DFT results

Compound, Space group, System, Theory, Remark, EA [eV]
Hg3S2Se, No. 156, "(11-20) facet, slab thickness = 4.2 Å", rMS-RPBEl, -, 4.0
HgZnS2, Pmn21, "(100) surface, 9.8 Å film", DFT-HSE06, -, 4.2
Pb2SnSSe2, No. 164, "(11-20) facet, slab thickness = 4.2 Å", DFT-PBEsol, -, 3.3
Sr2Zn2GeSn, No. 187, "(11-20) facet, slab thickness = 4.5 Å", HSE12, doubtful: this k-mesh is coarse for a metal, 2.6